Computed values

Compound & System & Theory & Remark & Result \\
\hline
bare W(110) surface & tetrakis(dimethylamido)molybdenum adsorbed on a full inhibitor layer of aniline (bound by aniline → C6H6N* + ½ H2; 2.7 per nm²), 1.48 nm² cell & r²SCAN+rVV10 & - & shortest H···H distance between the molecule and an inhibitor 1.89 Å; Δz of the precursor's Mo from the undisturbed layer's top heavy atom, positive above it 1.5 Å; Bader net charge of the adsorbate 0.17 e \\
bare Cu(111) surface & tricarbonyl(1,3-cyclohexadiene)ruthenium adsorbed on a full inhibitor layer of butanethiol (bound by BuSH → C4H9S* + ½ H2; 6.1 per nm²), 1.48 nm² cell & r²SCAN+rVV10 & - & shortest H···H distance between the molecule and an inhibitor 2.24 Å; Δz of the precursor's Ru from the undisturbed layer's top heavy atom, positive above it 3.9 Å; Bader net charge of the adsorbate -0.01 e \\
amorphous SiO2 film surface with an areal OH density of 4.1/nm² & bis(1-dimethylamino-2-propoxo)copper adsorbed on a full inhibitor layer of (dimethylamino)trimethylsilane (bound by SiMe3(NMe2) + H* → SiC3H9* + C2H7N; 2.8 per nm²), 1.45 nm² cell & r²SCAN+rVV10 & crowded by its periodic images; one patch of a glass that a learned potential made; the slab has a lower form & shortest H···H distance between the molecule and an inhibitor 2.24 Å; Δz of the precursor's Cu from the undisturbed layer's top heavy atom, positive above it 2.0 Å; Bader net charge of the adsorbate 0.02 e \\
bare Ru(0001) surface & bis(cyclopentadienyl)dimethylhafnium adsorbed on a full inhibitor layer of butanal (bound by butanal → C4H7O* + ½ H2; 3.8 per nm²), 1.57 nm² cell & r²SCAN+rVV10 & - & shortest H···H distance between the molecule and an inhibitor 2.19 Å; Δz of the precursor's Hf from the undisturbed layer's top heavy atom, positive above it 2.5 Å; Bader net charge of the adsorbate 0.01 e \\
TiN(100) (clean surface) & bis(cyclopentadienyl)nickel adsorbed on a full inhibitor layer of butanethiol (bound by BuSH → C4H9S* + ½ H2; 5.6 per nm²), 1.78 nm² cell & r²SCAN+rVV10 & the reference layer relaxed to a lower form & shortest H···H distance between the molecule and an inhibitor 2.28 Å; Δz of the precursor's Ni from the undisturbed layer's top heavy atom, positive above it 3.6 Å; Bader net charge of the adsorbate 0.01 e \\